First-principles data

With r²SCAN and r²SCAN+rVV10, we obtain for ordered W0.75Mo0.25S2 [P-6m2, no. 187] (remark: signs depend on the cell's orientation) an electro-optic tensor element r22 of -0.09 pm/V. Calculations on As1 F1 O1 [Cc, no. 9] with r²SCAN and r²SCAN+rVV10 (remark: signs depend on the cell's orientation) yield an electro-optic tensor element r11 of -5.64 pm/V, an electro-optic tensor element r62 of 1.55 pm/V, an electro-optic tensor element r33 of 1.00 pm/V, an electro-optic tensor element r53 of -0.84 pm/V, an electro-optic tensor element r23 of -0.83 pm/V and an electro-optic tensor element r42 of -0.22 pm/V. Calculations on Ge1 Se2 Zn1 [P3m1, no. 156] with r²SCAN and r²SCAN+rVV10 (remark: signs depend on the cell's orientation) yield an electro-optic tensor element r51 of 11.8 pm/V, an electro-optic tensor element r33 of 7.61 pm/V, an electro-optic tensor element r22 of -7.33 pm/V and an electro-optic tensor element r13 of 4.43 pm/V. Calculations on defect chalcopyrite ZnAl2Se4 with r2SCAN (remark: signs depend on the cell's orientation) yield an electro-optic tensor element r41 of -2.07 pm/V, an electro-optic tensor element r63 of -1.92 pm/V, an electro-optic tensor element r51 of 0.24 pm/V and an electro-optic tensor element r13 of 0.15 pm/V. Calculations on Mo2 O7 Zn1 [P2_1, no. 4] with r2SCAN (remark: signs depend on the cell's orientation) yield an electro-optic tensor element r63 of 0.38 pm/V and an electro-optic tensor element r32 of 0.21 pm/V. Calculations on 4H-ZnSe [P63mc] with r2SCAN (remark: signs depend on the cell's orientation) yield an electro-optic tensor element r33 of -2.76 pm/V, an electro-optic tensor element r13 of 1.32 pm/V and an electro-optic tensor element r51 of 1.30 pm/V. With r²SCAN and r²SCAN+rVV10, we obtain for In2 S1 Te3 Zn1 [P1, no. 1] (remark: signs depend on the cell's orientation) an electro-optic tensor element r22 of -0.75 pm/V, an electro-optic tensor element r32 of -0.70 pm/V, an electro-optic tensor element r33 of 0.60 pm/V, an electro-optic tensor element r23 of 0.60 pm/V, an electro-optic tensor element r11 of 0.54 pm/V and an electro-optic tensor element r51 of 0.50 pm/V. Calculations on FeGe4P4 [P1] with r2SCAN (remark: signs depend on the cell's orientation) yield an electro-optic tensor element r43 of 0.53 pm/V, an electro-optic tensor element r21 of 0.50 pm/V, an electro-optic tensor element r62 of 0.46 pm/V, an electro-optic tensor element r23 of 0.45 pm/V, an electro-optic tensor element r51 of 0.37 pm/V and an electro-optic tensor element r31 of 0.32 pm/V. Calculations on In4Sn3O12 [P1] with r2SCAN (remark: signs depend on the cell's orientation) yield an electro-optic tensor element r33 of -1.40 pm/V, an electro-optic tensor element r22 of -0.77 pm/V, an electro-optic tensor element r32 of 0.64 pm/V, an electro-optic tensor element r43 of 0.59 pm/V, an electro-optic tensor element r23 of -0.57 pm/V and an electro-optic tensor element r13 of -0.57 pm/V. With r2SCAN, we obtain for ZnBeSe2 [Cm] (remark: signs depend on the cell's orientation) an electro-optic tensor element r51 of -0.49 pm/V, an electro-optic tensor element r21 of 0.38 pm/V, an electro-optic tensor element r62 of 0.36 pm/V and an electro-optic tensor element r13 of -0.33 pm/V. With r²SCAN and r²SCAN+rVV10, we obtain for Ag1 Te2 Tm1 [P-42_1m, no. 113] (remark: signs depend on the cell's orientation) an electro-optic tensor element r41 of 1.16 pm/V and an electro-optic tensor element r63 of 0.20 pm/V. Calculations on ordered HfSe1.5S1.5 [Pm, no. 6] with r²SCAN and r²SCAN+rVV10 (remark: signs depend on the cell's orientation) yield an electro-optic tensor element r53 of -0.23 pm/V, an electro-optic tensor element r42 of 0.17 pm/V, an electro-optic tensor element r21 of 0.16 pm/V and an electro-optic tensor element r23 of 0.00 pm/V.